| Compound | Space group | Case | Functional | Remark | Overall reaction energy per atom removed [eV] |
|---|---|---|---|---|---|
| amorphous HfF₄ | - | reaction Hf* + 4 F* + 2 Ga(NMe2)3(g) → Hf vacancy + HfF2(NMe2)2(g) + 2 GaF(NMe2)2(g) at a top Hf atom (originally bonded to 6 F), A = 1.39 nm² per surface cell | r2SCAN+rVV10 | this method missed its lab check on which materials etch; one site of one small amorphous model | 3.78 |
| sixfold-coordinated site on GaF₃(011̄2) | - | reaction Ga* + 3 F* + Al(CH3)3(g) → Ga vacancy + GaF2(CH3)(g) + AlF(CH3)2(g) at a top Ga atom (originally bonded to 6 F), A = 2.01 nm² per surface cell | rev-vdW-DF2//r2SCAN+rVV10 | r2SCAN+rVV10 missed its lab check on which materials etch | 1.99 |
| (011̄2) InF₃ | - | reaction In* + 3 F* + 3 C2H6(g) → In vacancy + In(C2H5)3(g) + 3 HF(g) at a top In atom (originally bonded to 6 F), A = 1.17 nm² per surface cell | ωB97M-V//r2SCAN+rVV10 | r2SCAN+rVV10 missed its lab check on which materials etch | 7.59 |
| fluorinated α-Al₂O₃(0001) with 10.2×10¹⁴ F/cm² | - | reaction Al* + 3 F* + 2 Sn(acac)2(g) → Al vacancy + AlF(acac)2(g) + 2 SnF(acac)(g) at a top Al atom (originally bonded to 3 F and 3 O), after surface restructuring, in a cell of 1.37 nm² | r2SCAN+rVV10 | this method missed its lab check on which materials etch; the starting site has a lower form; the surface has many rebuilt forms, and lower ones may exist | 3.16 |
| F-covered monoclinic HfO₂(1̄11), 18.3 F atoms/nm² | - | reaction Hf* + 4 F* + 2 NH3(g) → Hf vacancy + HfF4(NH3)2(g) at a top Hf atom (originally bonded to already come out onto the surface, 6.3 Å from its site, and has 6 F), after surface restructuring, in a cell of 1.31 nm² | ωB97M-V//r2SCAN+rVV10 | not checked against measurements; the surface has many rebuilt forms, and lower ones may exist; the surface is metastable, as it has a lower form | 0.92 |
| ScF3(100) at its fivefold site | - | reaction Sc* + 3 F* + 2 HNMe2(g) → Sc vacancy + ScF(NMe2)2(g) + 2 HF(g) at a top Sc atom (originally bonded to 5 F), 1.62 nm² cell | r2SCAN+rVV10 | this method missed its lab check on which materials etch; the vacancy's form may be peculiar to r2SCAN+rVV10 | 8.02 |
| fluorinated (101̄0) facet of wurtzite-phase ZnO carrying 11.9 F per square nanometre | - | reaction Zn* + 2 F* + 2 NH3(g) → Zn vacancy + ZnF2(NH3)2(g) at a top Zn atom (originally bonded to 4 F and 1 O), A = 1.34 nm² per surface cell | RPBE//r2SCAN+rVV10 | not checked against measurements; the surface is metastable, as it has a lower form | 0.24 |
| (101̄4) MgCl₂ | - | reaction Mg* + 2 Cl* + 2 NMe3(g) → Mg vacancy + MgCl2(NMe3)2(g) at a top Mg atom (originally bonded to 5 Cl), A = 1.56 nm² per surface cell | RPBE//r2SCAN+rVV10 | not checked against measurements | 0.34 |
| F-covered monoclinic HfO₂(1̄11), 18.3 F atoms/nm² | - | reaction Hf* + 4 F* + CH3COOH(g) → Hf vacancy + HfF3(CH3COO)(g) + HF(g) at a top Hf atom (originally bonded to already come out onto the surface, 6.3 Å from its site, and has 6 F), after surface restructuring, in a cell of 1.31 nm² | rev-vdW-DF2//r2SCAN+rVV10 | r2SCAN+rVV10 missed its lab check on which materials etch; the surface has many rebuilt forms, and lower ones may exist; the surface is metastable, as it has a lower form | 2.38 |
| β-ZrF4(100) with one added ZrF4 unit | - | reaction Zr* + 4 F* + 2 Sn(acac)2(g) → ZrF2(acac)2(g) + 2 SnF(acac)(g) at the added Zr atom (originally bonded to 6 F), 1.54 nm² cell | ωB97M-V//r2SCAN+rVV10 | r2SCAN+rVV10 missed its lab check on which materials etch | 1.15 |
| solid AlF₃ | R-3c | etch reaction AlF3(s) + HCl(g) → AlF2Cl(g) + HF(g) | ωB97M-V//r2SCAN+rVV10 | only r2SCAN+rVV10 has a lab check's verdict | 3.46 |
| Co(0001) with an adatom | - | reaction Co* + 3 CO(g) → Co(CO)3(g) at the added Co atom (originally bonded to 3 Co), 1.31 nm² cell | rev-vdW-DF2//r2SCAN+rVV10 | not checked against measurements | -1.72 |
| β-ZrF4(-111) | - | reaction Zr* + 4 F* + 2 pyridine(g) → Zr vacancy + ZrF4(py)2(g) (py = pyridine) at a top Zr atom (originally bonded to 6 F), 1.80 nm² cell | HSE06-D3(BJ)//r2SCAN+rVV10 | not checked against measurements | 0.40 |
| bulk Ga2O3 | C2/m | etch reaction 1/2 Ga2O3(s) + 3 H(Me2amd)(g) → Ga(Me2amd)3(g) + 1.5 H2O(g) (Me2amd = N,N'-dimethylacetamidinate) | r2SCAN+rVV10 | - | 1.28 |
| clean rutile SnO₂(110) surface | - | reaction Sn* + 4 HCOOH(g) → Sn vacancy holding 4 H + Sn(HCOO)4(g) at a top Sn atom (originally bonded to 5 O), A = 1.29 nm² per surface cell | rev-vdW-DF2//r2SCAN+rVV10 | r2SCAN+rVV10 missed its lab check on which materials etch; sensitive to the slab's thickness; the last uptake includes an O atom's return to its site | -1.81 |
| ZnF2(110) | - | reaction Zn* + 2 F* + Zn(C2H5)2(g) → Zn vacancy + 2 ZnF(C2H5)(g) at a top Zn atom (originally bonded to 5 F), 1.65 nm² cell | ωB97M-V//r2SCAN+rVV10 | r2SCAN+rVV10 missed its lab check on which materials etch | 3.29 |
| (100) surface of δ-ZnCl₂ | - | reaction Zn* + 2 Cl* + NMe3(g) → Zn vacancy + ZnCl2(NMe3)(g) at a top Zn atom (originally bonded to 4 Cl), A = 1.82 nm² per surface cell | RPBE//r2SCAN+rVV10 | not checked against measurements | 0.59 |
| fluorinated bixbyite In2O3(111), with 3.4 F per nm² | - | reaction In* + 3 F* + H(Me2amd)(g) → In vacancy + InF2(Me2amd)(g) + HF(g) (Me2amd = N,N'-dimethylacetamidinate) at a top In atom (originally bonded to 3 O and 3 F), 1.78 nm² cell | r2SCAN+rVV10 | this method missed its lab check on which materials etch | 5.88 |
| (110) CuI | - | reaction Cu* + I* + 2 CO(g) → Cu vacancy + CuI(CO)2(g) at a top Cu atom (originally bonded to 3 I), A = 1.52 nm² per surface cell | ωB97M-V//r2SCAN+rVV10 | not checked against measurements; includes a rearrangement of the surface; the vacancy's form may be peculiar to r2SCAN+rVV10 | 2.21 |
| bulk Rh | Fm-3m | etch reaction Rh(s) + 3 HCOOH(g) → Rh(HCOO)3(g) + 1.5 H2(g) | RPBE//r2SCAN+rVV10 | only r2SCAN+rVV10 has a lab check's verdict | 2.37 |
| amorphous HfOF₂ | - | reaction Hf* + 4 F* + HCl(g) → Hf vacancy + HfF3Cl(g) + HF(g) at a top Hf atom (originally bonded to 6 F), A = 1.39 nm² per surface cell | r2SCAN+rVV10 | this method missed its lab check on which materials etch; one site of one small amorphous model | 3.13 |
| CaF2(111) | - | reaction Ca* + 2 F* + CH3COOH(g) → Ca vacancy + CaF(CH3COO)(g) + HF(g) at a top Ca atom (originally bonded to 7 F), 1.52 nm² cell | r2SCAN+rVV10 | this method missed its lab check on which materials etch | 6.13 |
| F-covered monoclinic ZrO₂(1̄11), 18.0 F atoms/nm² | - | reaction Zr* + 4 F* + CH4(g) → Zr vacancy + ZrF3(CH3)(g) + HF(g) at a top Zr atom (originally bonded to already come out onto the surface, 6.4 Å from its site, and has 6 F), after surface restructuring, in a cell of 1.33 nm² | ωB97M-V//r2SCAN+rVV10 | r2SCAN+rVV10 missed its lab check on which materials etch; the surface has many rebuilt forms, and lower ones may exist; the surface is metastable, as it has a lower form | 4.86 |
| solid TiO₂ | P42/mnm | etch reaction TiO2(s) + 4 CH3OH(g) → Ti(OCH3)4(g) + 2 H2O(g) | rev-vdW-DF2//r2SCAN+rVV10 | only r2SCAN+rVV10 has a lab check's verdict | 0.58 |
| amorphous AlOF | - | reaction Al* + 3 F* + 2 HCl(g) → Al vacancy + AlFCl2(g) + 2 HF(g) at a top Al atom (originally bonded to 4 F and 2 O), after surface restructuring, in a cell of 1.39 nm² | RPBE//r2SCAN+rVV10 | r2SCAN+rVV10 missed its lab check on which materials etch; one site of one small amorphous model | 3.44 |
| bulk NiCl2 | R-3m | etch reaction NiCl2(s) + 2 CF3COOH(g) → Ni(CF3COO)2(g) + 2 HCl(g) | RPBE//r2SCAN+rVV10 | only r2SCAN+rVV10 has a lab check's verdict; another spin state is close in energy | 1.69 |
| YF3(010) | - | reaction Y* + 3 F* + 3 H2(g) → Y vacancy + YH3(g) + 3 HF(g) at a top Y atom (originally bonded to 8 F), 1.66 nm² cell | ωB97M-V//r2SCAN+rVV10 | r2SCAN+rVV10 missed its lab check on which materials etch | 13.77 |
| (111) CdF₂ | - | reaction Cd* + 2 F* + 2 CH4(g) → Cd vacancy + Cd(CH3)2(g) + 2 HF(g) at a top Cd atom (originally bonded to 7 F), A = 1.50 nm² per surface cell | RPBE//r2SCAN+rVV10 | r2SCAN+rVV10 missed its lab check on which materials etch | 3.86 |
| solid CoCl₂ | R-3m | etch reaction CoCl2(s) + THF(g) → CoCl2(THF)(g) | HSE06-D3(BJ)//r2SCAN+rVV10 | only r2SCAN+rVV10 has a lab check's verdict | 1.36 |
| solid SrF₂ | Fm-3m | etch reaction SrF2(s) + CH4(g) → SrF(CH3)(g) + HF(g) | r2SCAN+rVV10 | - | 7.44 |